When the Si vacancy on Si-terminated fluorite CoSi2(311) (most stable bulk-truncated termination) is calculated with PBEsol (remark: the same calculation in r2SCAN missed its lab check on pure metals' adatoms; this ideal face wouldn't be stable in equilibrium), the activation energy for migration along [0-11] is 0.40 eV and the activation energy for diffusion along [0-11] (formation + migration), stoichiometric crystal at 300 °C is 0.89 eV.

When the reaction Ge2H6(g) + H* → GeH3* + GeH4(g) (exchange with a surface group; the molecule's Ge atom gives one of its own H atoms to the leaving group, and takes the surface's) at a surface Ge atom next to Ge on H-passivated Si(001)-(2×1) (A = 2.36 nm² per surface cell) is calculated with r2SCAN+rVV10 (remark: not checked against measurements), the energy barrier measured from the adsorbed state is 1.61 eV, the saddle-point energy relative to the separated reactants is 1.26 eV, the energy barrier of the reverse surface reaction, from adsorbed products is 1.73 eV and the overall energy barrier including desorption (largest rise from any state to a later one) is 1.61 eV.

We ran rev-vdW-DF2//r2SCAN+rVV10 on the reaction pyrrole → NC4H4* + H* (by N-H scission) on a-Al2O3 with a surface OH coverage of 7.2 per nm² (A = 1.11 nm² per cell) (remark: r2SCAN+rVV10 missed its lab check on barriers; one patch of a glass that a learned potential made; the slab has a lower form) and found that its ETS − E(separated reactants) is 0.52 eV.

We ran r2SCAN+rVV10 on a shorted capacitor of wurtzite Al0.67Sc0.33N (0001) between Si-ended CoSi2(111) electrodes (8 cation planes thick, ordered alloy with zigzag chains of the rarer cation, fluorite-type CoSi2 strained to fit the film, abrupt single-domain model, planes counted from the interface that the polarization points away from) (remark: not checked against measurements; an electrode reconstructed) and found that its local density of states at the Fermi energy in cation plane 7 is 0.0041 per eV per cation and its local density of states at the Fermi energy in cation plane 8 is 0.038 per eV per cation.

When an isolated pair of neutral Kr and Ta atoms (lowest electronic state found, relative to the separate atoms) is calculated with scalar-relativistic r2SCAN (remark: not checked against measurements; lacks spin-orbit coupling, which matters here), the interatomic potential at 1.8 Å is 9.146 eV, the interatomic potential at 2 Å is 4.088 eV, the interatomic potential at 2.2 Å is 1.791 eV, the interatomic potential at 2.4 Å is 0.796 eV, the interatomic potential at 2.6 Å is 0.397 eV and the interatomic potential at 2.8 Å is 0.204 eV.

We ran transition-state theory on optB88-vdW//r2SCAN+rVV10 on the reaction Mo(cht)(CO)3 → Mo(cht)(CO)2* + CO* (Mo(cht)(CO)3 = tricarbonyl(cycloheptatriene)molybdenum) at a full inhibitor layer of 3-hexyne (bound by hexyne → C6H9* + ½ H2; 3.3 per nm²), less one molecule per cell, on bare Mo(110) (1.54 nm² cell, gas at 10 Pa) (remark: not checked against measurements; a spectator ligand has slipped on or left its metal; from a constrained structure, not a true saddle; with estimated vibrations) and found that its common logarithm of the rate coefficient for the reverse process (per second) at 250 °C is 5.9 and its lg of the reactive collision probability at the surface at 250 °C is 0.0.

When the band of the N-H stretch of weakly hydrogen-bonded NH bonded to two Si (one mode per cell) at the reacting site before the step N-H* + SiMe2(NMe2)2 → N-SiMe2(NMe2)* + HNMe2 on β-Si3N4(0001) with NH2 and NH coverages of 6.0 and 6.0 nm⁻² (in-plane cell area of 1.5 nm²) is calculated with PBEsol (remark: such values missed their lab check in r2SCAN+rVV10), the band position (harmonic approximation) is 3162 cm-1.

When Cs7O (P-6m2) (r2SCAN structure) is calculated with r2SCAN + spin-orbit coupling + Boltzmann transport with a constant relaxation time (remark: the same calculation in r2SCAN missed its lab check on Hall coefficients for a constant mean free path), the ordinary Hall coefficient R0 at 295 K in a weak field parallel to a (negative for electron-like carriers) is -19.8 ×10⁻¹⁰ m³/C, the normal Hall coefficient at 295 K in a weak magnetic field parallel to c (negative for n-type conduction) is -8.43 ×10⁻¹⁰ m³/C and the directionally averaged low-field Hall coefficient R0 at T = 295 K is -16.0 ×10⁻¹⁰ m³/C.